First-principles data

## Cs2Na3LiF6 [C2]
PBEsol+D3(BJ) results
remark: doubtful: it includes the strain energy of another functional's geometry
formation energy from the elements: -2.78 eV per atom

## Y$_{6}$In$_{3}$PN$_{2}$ [#12], lattice fixed to that of Sc$_{6}$In$_{3}$PN$_{2}$
r2SCAN meta-GGA results
frequency of the lowest Γ-point optical mode (negative values denote imaginary frequencies): 68.36 1/cm

## H$_{5}$NBr$_{2}$ [#44]
HSE06+D3 results
calculated direct band gap: 5.706 eV

## BaYSe2F [P4/mmm], -3% biaxial strain in the (001) plane, other dimensions held
GW (G0W0@r2SCAN) results
calculated direct band gap: 3.252 eV